Simulation summary

HSE06 gives the (100) surface plane of Au₂Ga₂Y (P4/nmm) (10.6 Å slab) a vacuum work function of 4.44 eV.

HSEsol+SOC predicts that the (010) surface of VMo4 (C2/m) (8.7 Å film) has a vacuum work function of 4.63 eV.

optB86b-vdW predicts that the (101̄1) surface plane of AuPd₂Sn₄ (R3̄m) (11.2 Å slab) (remark: doubtful) has a vacuum work function of 4.43 eV.

LDA predicts that the (001) surface of Hf2NbC3 (I4/mmm) (13.6 Å film) has a vacuum work function of 3.86 eV.

PBEsol gives a (0001)-oriented slab of Ir₂Sc₄Si (approximately 15 Å thick, indexed in the ordered unit cell, with Hf on the outermost Sc sites) a vacuum work function of 3.02 eV.

AM05 predicts that the (100) surface plane of Ag₃MnSe₄ (I4̄2m) (5.8 Å slab) has a vacuum work function of 5.07 eV.

AM05 gives a (100)-oriented slab of Ag₂BaGaGe (approximately 9 Å thick, indexed in the ordered unit cell, with Cu on the outermost Ag sites) a vacuum work function of 2.32 eV.

HISS gives a (100)-oriented slab of Hf₂Te (thickness ≈ 8 Å, Ti substituted for the outermost Hf) (remark: doubtful: this k-mesh is coarse for a metal) a vacuum work function of 3.69 eV.

r2SCAN gives the (001) surface plane of Au₂Cu₃ (Immm) (14.6 Å slab) (remark: doubtful) a vacuum work function of 4.83 eV.

HISS predicts that the (11-20) surface of Sn4SbP2 (R-3m) (10.2 Å film) has a vacuum work function of 4.41 eV.

PBEsol predicts that the (112̄0) surface plane of CoNiPt₂ (R3̄m) (4.0 Å slab) has a vacuum work function of 5.04 eV.

HSE12s predicts that the (100) surface plane of AlAuLa (Imm2) (9.2 Å slab) has a vacuum work function of 3.45 eV.

r²SCAN+rVV10 predicts that the (110) surface plane of NiRh₄ (I4/m) (12.5 Å slab) has a vacuum work function of 4.80 eV.

r2SCAN predicts that a neutral missing Co atom in a sheet of AlCl₆Co (32-site supercell) has a vacuum work function of 7.62 eV.

PBEsol gives a 2D form of Se₂Ta₅ a vacuum work function of 3.86 eV.

r2SCAN gives the (110) surface plane of Al₄GeRh (I4₁/amd) (8.4 Å slab) a vacuum work function of 4.33 eV.